Simulation summary

formula, space group, case, functional, quadrupole coupling eQVzz/h of ³³S [MHz], field-gradient asymmetry η, net spin on the atom (in its Voronoi cell) [electrons], net p spin on the atom (in its PAW sphere) [electrons], net d spin on the atom (in its PAW sphere) [electrons]
monoclinic HfO2, P21/c, "S on O's site next to S on O's site, charge -1, spin 1/2, on the O site with 3 Hf at a mean 2.08 Å and the O site with 3 Hf at a mean 2.08 Å, about C1 symmetry, nucleus: S with 4 Hf at 2.40 to 3.09 Å and 1 O at 2.72 Å, part of the defect, 2.41 Å from the atom with the most spin", hybrid DFT (HSE06), -6.49, 0.75, 0.013, -0.003, 0.004